Computed values

Crystal; Space group; Case; Functional; Remark; Result; experiment
Sr2RuAgN; P4/mmm; -; r2SCAN+SOC; -; volume 22.3 Å³ per atom; -
Ga₃Al₂P₄Bi; R3m; -; MACE-MPA-0 (machine-learned potential); -; lowest ω_opt(Γ) (< 0 if imaginary) 34.85 cm⁻¹; -
LaYSeP; R3m; -; DFT (LDA); -; ΔEf -1.90 eV/atom; -
Ta₂NbIr; P4₂/mmc; -; DFT-PBEsol; -; volume 16.7 Å³ per atom; -
CuInGe; F-43m; on the lattice of LiInGe; DFT (LDA); -; "average DOS within approximately ±0.2 eV of the Fermi level 0.275 states/eV per atom; Fermi velocity averaged over the Fermi surface 9.101 10⁵ m/s"; -
CaTeO₄ (calcium tellurate); P2/c; -; DFT-PBEsol; -; "isotropic aggregate VS 3.147 km s⁻¹; ΘD (elastic) 443.4 K"; -
Sr₂SnO₄ (distrontium stannate); Cmce; -1% biaxial strain in the (100) plane; rigid-ion Morse (force field); doubtful; "strain energy per atom 2.050 meV atom⁻¹; average of the two in-plane principal stresses (tension taken as positive) -2.247 GPa"; -
V₄GeTe₈; F-43m; -; DFT-PBEsol; -; lowest ω_opt(Γ) (< 0 if imaginary) 67.33 cm⁻¹; -
ordered CaCuSb₀.₂₅As₀.₇₅; I4mm; at 20 GPa; DFT-HSE06; -; volume 16.8 Å³ per atom; -
ordered Pd₂In₀.₅Ga₀.₅Al₂; C2/m; -2% uniaxial strain along [001]; DFT-r2SCAN; -; volume 16.6 Å³ per atom; -
ordered InGa₀.₅Al₀.₅O₃; P-6m2; -; mTASK; -; calculated smallest direct gap 3.871 eV; -
PdGe2TeS4Se; P1; -; PBEsol+DMFT; -; "max. long-lived d moment (PM state) 0.035 μB; max. d-shell μ_inst 0.954 μB"; -
Ba₂SrPbTe₄; P2/m; -; DFT-PBEsol; -; volume 38.2 Å³ per atom; -
CdTe (cadmium(II) telluride); -; -; PET-OMat-S (machine-learned potential); -; "orientation-averaged phonon thermal conductivity at 300 K 5.858 W/m-K; κl,avg (300 K, no isotope scattering) 5.963 W/m-K"; thermal conductivity 6.28 W/(m K)
AgAuS; P2₁/m; -2% biaxial strain in the (100) plane; r2SCAN+rVV10; -; volume 21.7 Å³ per atom; -
B₄PBiSb₂; R3m; -; evGW0@PBEsol; -; calculated smallest direct gap 0.824 eV; -
Ta₃N₂; R-3c; -; MACE-MPA-0 (machine-learned potential); -; volume 12.2 Å³ per atom; -
La₂TlTe; Cmcm; -; BEEF-vdW; -; volume 34.6 Å³ per atom; -
Si₃Ge₂C; Imm2; -; DFT-PBEsol; -; ΔEf 0.15 eV/atom; -
D022 niobium trialuminide; -; -2.4% biaxial strain in the (110) plane; MACE-MPA-0 (machine-learned potential); -; "strain energy per atom 25.10 meV atom⁻¹; average of the two in-plane principal stresses (tension taken as positive) -11.46 GPa"; -
LaScIn₄; P6/mmm; -; DFT-PBEsol; -; incompressibility 64 GPa; -
AgNa₂LaI₆; R3; -; DFT-HSE06; -; calculated Eg 3.69 eV; -
In₂AlNP₂; P3m1; -; rSCAN; -; ΔEf -0.39 eV/atom; -
Li₂ZrSe₃; C2/m; -; GW (G0W0@r2SCAN); -; calculated Eg 2.04 eV; -
ordered ZnTe₀.₇₅Se₀.₂₅; Amm2; -; RS-DDH; -; calculated smallest direct gap 1.862 eV; -
TiNb2Ir9; P-3m1; -; DFT (LDA); -; ΔEf -0.67 eV/atom; -
BaAu₂ZnGa; I-4m2; -; TM; -; average DOS within approximately ±0.2 eV of the Fermi level 0.492 states/eV per atom; -
ordered Cu₅Sn₀.₅Ge₀.₅; C2/m; -; DFT-PBEsol; without LO-TO splitting; highest Γ-point phonon frequency 244 cm⁻¹; -
Ge₂N₂O; Imm2; +0.8% biaxial strain in the (001) plane; DFT-HSE06; -; calculated Eg 4.13 eV; -
HfTiCN; R3m; -; DFT-HSE06; -; volume 10.9 Å³ per atom; -
Cu2CdSiS2Te2; C2; -; MACE-MPA-0 (machine-learned potential); -; volume 24.1 Å³ per atom; -
ilmenite-type nickel titanium trioxide; -; -1% uniaxial strain along [0001]; SCAN+rVV10; not the ground state; highest spin magnetic moment among all atomic sites 1.663 μB; unstrained NiTiO3 (trigonal, R-3): ordered moment 2.2 μB (for Ni, 4.2 K)